Calculated properties

In experiments on Se (A8 (stable form), P3121) at ambient pressure, the density is 4.808 g/cm³ (298 K). PBE+D3(BJ) gives Se (Pmc2₁, orthorhombic) (under 1.5 GPa) a volumetric mass density of 6.059 g cm⁻³, an average nearest-neighbour interatomic distance of 2.587 Å and a closest interatomic contact involving selenium of 2.587 Å.

Measurements on Ti3Hg (Pm-3n) find a = 5.187 Å (A15). DFT-r2SCAN predicts that Cr3Si-type Ti₃Hg has a volumetric mass density of 8.240 g cm⁻³, an average nearest-neighbour interatomic distance of 2.665 Å, an a of 5.177 Å and an avg. NN distance at the Hg site (12 neighbors) of 2.894 Å.

DFT-PBEsol predicts that InCuTa2O6 (R32) has a volumetric mass density of 8.802 g cm⁻³, an average nearest-neighbour interatomic distance of 2.068 Å, an a of 5.424 Å, a unit-cell edge length c of 14.13 Å and an avg. NN distance at the In site (3 neighbors) of 2.563 Å.

DFT-PBEsol gives CoNiSi (P63/mmc) a volumetric mass density of 7.722 g cm⁻³, an average nearest-neighbour interatomic distance of 2.296 Å, an a of 3.840 Å, a unit-cell edge length c of 4.907 Å and an avg. NN distance at the Co site (14 neighbors) of 2.522 Å.

Measurements on GaKO2 (Pbca) find a density of 3.78 g/cm³. DFT-PBEsol predicts that GaKO2 (P63/mmc) has a volumetric mass density of 4.239 g cm⁻³, an average nearest-neighbour interatomic distance of 2.123 Å, an a of 3.070 Å, a unit-cell edge length c of 13.52 Å and an avg. NN distance at the Ga site (6 neighbors) of 2.042 Å.

DFT-PBEsol predicts that GaBAs2 (R3m) has a volumetric mass density of 5.335 g cm⁻³, an average nearest-neighbour interatomic distance of 2.170 Å, an a of 3.677 Å, a unit-cell edge length c of 18.38 Å and a mean distance between the As site and its first-shell neighbors of 2.229 Å.

DFT-PBE gives Al2PCl (Pmn21) a volumetric mass density of 1.833 g cm⁻³, an average nearest-neighbour interatomic distance of 2.261 Å, an a of 3.676 Å, a b-axis lattice constant of 11.98 Å, a unit-cell edge length c of 4.953 Å and a mean distance between the Al site and its first-shell neighbors of 2.645 Å.

DFT-PBEsol predicts that Ta₃NbS₁₀ (Cm, monoclinic) has a volumetric mass density of 4.752 g cm⁻³, an average nearest-neighbour interatomic distance of 2.338 Å, an a of 9.698 Å, a b-axis lattice constant of 9.434 Å, a unit-cell edge length c of 7.686 Å and a cell angle beta (conventional cell) of 108.1 °.

DFT (LDA) predicts that GeSiO₄ (C2, monoclinic) has a volumetric mass density of 3.076 g cm⁻³, an average nearest-neighbour interatomic distance of 1.650 Å, an a of 4.862 Å, a b-axis lattice constant of 8.846 Å and a unit-cell edge length c of 8.273 Å.

DFT-PBE predicts that BaPbAsBr (Pmm2) has a volumetric mass density of 4.318 g cm⁻³, an average nearest-neighbour interatomic distance of 2.982 Å, an a of 4.455 Å, a b-axis lattice constant of 5.481 Å, a unit-cell edge length c of 7.865 Å and an avg. NN distance at the Br site (4 neighbors) of 3.345 Å.

PBE+D3(BJ) predicts that AlB₇P₈ (Imm2, orthorhombic) has a volumetric mass density of 2.245 g cm⁻³, an average nearest-neighbour interatomic distance of 1.882 Å, an a of 3.274 Å, a b-axis lattice constant of 27.50 Å, a unit-cell edge length c of 5.760 Å and a mean distance between the P site and its first-shell neighbors of 1.885 Å.

DFT-PBE predicts that NbZrTi₂O₈ (Imm2, orthorhombic) has a volumetric mass density of 4.858 g cm⁻³, an average nearest-neighbour interatomic distance of 1.992 Å, an a of 6.685 Å, a b-axis lattice constant of 6.782 Å and a unit-cell edge length c of 6.149 Å.

DFT-PBE predicts that YGaN₂ (R3̄m, rhombohedral) has a volumetric mass density of 6.341 g cm⁻³, an average nearest-neighbour interatomic distance of 2.276 Å, an a of 3.314 Å, a unit-cell edge length c of 15.42 Å and an avg. NN distance at the Y site (6 neighbors) of 2.366 Å.

In the lab, SnO2 (P42/mnm) shows a density of 7 g/cm³ (cassiterite, synthetic) and a = 4.737, c = 3.186 Å (rutile, 298 K). DFT-PBE predicts that rutile SnO₂ (P4₂/mnm, tetragonal) has a volumetric mass density of 6.654 g cm⁻³, an average nearest-neighbour interatomic distance of 2.087 Å, an a of 4.820 Å, a unit-cell edge length c of 3.238 Å and an avg. NN distance at the Sn site (6 neighbors) of 2.088 Å.

DFT-PBEsol predicts that Sn₇S₂Se₅ (C2/m, monoclinic) has a volumetric mass density of 6.014 g cm⁻³, an average nearest-neighbour interatomic distance of 2.912 Å, an a of 18.13 Å, a b-axis lattice constant of 4.164 Å, a unit-cell edge length c of 10.18 Å and a cell angle beta (conventional cell) of 112.0 °.

DFT-PBEsol gives Fe₃Pd (P6̄m2, hexagonal) (remark: doubtful) a volumetric mass density of 9.656 g cm⁻³, an average nearest-neighbour interatomic distance of 2.467 Å, an a of 2.576 Å, a unit-cell edge length c of 8.196 Å and an avg. NN distance at the Fe site (12 neighbors) of 2.538 Å.

DFT-PBEsol predicts that TaNbW₂ (Pm, monoclinic) has a volumetric mass density of 16.17 g cm⁻³ and an average nearest-neighbour interatomic distance of 2.753 Å.

DFT-PBEsol gives Al4P3As (Cm) a volumetric mass density of 2.724 g cm⁻³, an average nearest-neighbour interatomic distance of 2.376 Å, an a of 12.94 Å, a b-axis lattice constant of 3.905 Å, a unit-cell edge length c of 6.756 Å and a cell angle beta (conventional cell) of 100.1 °.

DFT-PBEsol gives Cd₂ZnF₆ (P3̄m1, trigonal) a volumetric mass density of 6.121 g cm⁻³, an average nearest-neighbour interatomic distance of 2.208 Å, an a of 3.764 Å, a unit-cell edge length c of 8.937 Å and an avg. NN distance at the Zn site (8 neighbors) of 2.207 Å.

DFT-PBEsol gives HfMoC₂ (P4/mmm, tetragonal) a volumetric mass density of 11.19 g cm⁻³, an average nearest-neighbour interatomic distance of 2.215 Å, an a of 3.162 Å, a unit-cell edge length c of 4.430 Å and an avg. NN distance at the Mo site (6 neighbors) of 2.229 Å.

rev-vdW-DF2 predicts that W2S3Se (P-6m2) (P-6m2 order with 20% unlike pairs) has a volumetric mass density of 8.053 g cm⁻³, an average nearest-neighbour interatomic distance of 2.439 Å, an a of 3.203 Å and a unit-cell edge length c of 25.19 Å.

DFT-PBEsol predicts that In₂Al₅Sb₇ (I4̄m2, tetragonal) has a volumetric mass density of 4.693 g cm⁻³, an average nearest-neighbour interatomic distance of 2.696 Å, an a of 4.435 Å, a unit-cell edge length c of 43.78 Å and an avg. NN distance at the Sb site (4 neighbors) of 2.714 Å.

rev-vdW-DF2 predicts that SnZnO2 (R-3m) has a volumetric mass density of 5.810 g cm⁻³, an average nearest-neighbour interatomic distance of 2.108 Å, an a of 3.505 Å, a unit-cell edge length c of 34.83 Å and an avg. NN distance at the Zn site (2 neighbors) of 2.024 Å.

DFT-PBE gives TiSn (P-3m1) a volumetric mass density of 5.660 g cm⁻³, an average nearest-neighbour interatomic distance of 2.773 Å, an a of 4.409 Å, a unit-cell edge length c of 5.806 Å and an avg. NN distance at the Ti site (4 neighbors) of 2.849 Å.